compound, space group, functional, result
Y2SbTe, R-3m, r2SCAN, calculated band gap 0.00 eV
PdAsS, P213, "r²SCAN, intrinsic part, bands filled at 300 K", spin Hall conductivity in r2SCAN with the spin along its own flow 105 ħ/e S/cm; spin Hall conductivity in r2SCAN -31 ħ/e S/cm